[r2SCAN] ZnO in P3m1, +2.4% biaxial strain in the (0001) plane: strong optical absorption onset E_onset at 10 μm⁻¹ = 3.049 eV, reflectance at 589 nm = 12.65 %, real refractive index (589 nm) = 2.046, absorption index k at 589 nm = 0.301, real refractive index (193 nm) = 2.010, absorption index k at 193 nm = 0.458 [measured: unstrained ZnO (zincite, P63mc): refractive index 2.008 (at 589 nm)]
[HSE06] SnV₂O₆ in C2/c, monoclinic: strong optical absorption onset E_onset at 10 μm⁻¹ = 1.165 eV, reflectance at 589 nm = 30.06 %, real refractive index (589 nm) = 2.927, absorption index k at 589 nm = 1.148, real refractive index (193 nm) = 2.050, absorption index k at 193 nm = 1.290
[DD-PBE0] chalcopyrite MgSiP₂, +1% uniaxial strain along [100], other dimensions held: strong optical absorption onset E_onset at 10 μm⁻¹ = 3.347 eV, reflectance at 589 nm = 25.56 %, real refractive index (589 nm) = 3.045, absorption index k at 589 nm = 0.000, real refractive index (193 nm) = 1.893, absorption index k at 193 nm = 2.636
[PBEsol] K₂NaYCl₆ in R-3, rhombohedral, +3% biaxial strain in the (0001) plane, other dimensions held: strong optical absorption onset E_onset at 10 μm⁻¹ = 5.358 eV, reflectance at 589 nm = 7.393 %, real refractive index (589 nm) = 1.747, absorption index k at 589 nm = 0.000, real refractive index (193 nm) = 1.611, absorption index k at 193 nm = 0.345
[r2SCAN] Ga₄Si₃GeO₁₄ in R-3m, rhombohedral: strong optical absorption onset E_onset at 10 μm⁻¹ = 4.606 eV, reflectance at 589 nm = 11.41 %, real refractive index (589 nm) = 2.020, absorption index k at 589 nm = 0.000, real refractive index (193 nm) = 2.106, absorption index k at 193 nm = 0.500
[HSE06+D3(BJ)] SeO2 in P42/mbc, at 4.5 GPa: strong optical absorption onset E_onset at 10 μm⁻¹ = 5.325 eV, reflectance at 589 nm = 12.61 %, real refractive index (589 nm) = 2.101, absorption index k at 589 nm = 0.000, real refractive index (193 nm) = 2.976, absorption index k at 193 nm = 1.114 [measured: SeO2 (P42/mbc) at ambient pressure: refractive index 1.76 (at 589 nm)]
[r2SCANh] InGaB2As4 in Cm: strong optical absorption onset E_onset at 10 μm⁻¹ = 2.683 eV, reflectance at 589 nm = 32.50 %, real refractive index (589 nm) = 3.640, absorption index k at 589 nm = 0.196, real refractive index (193 nm) = 2.018, absorption index k at 193 nm = 3.083
[TASK] MgHg₂S₃ in Cm, monoclinic, Imm2 order: strong optical absorption onset E_onset at 10 μm⁻¹ = 2.855 eV, reflectance at 589 nm = 19.20 %, real refractive index (589 nm) = 2.529, absorption index k at 589 nm = 0.257, real refractive index (193 nm) = 1.831, absorption index k at 193 nm = 0.303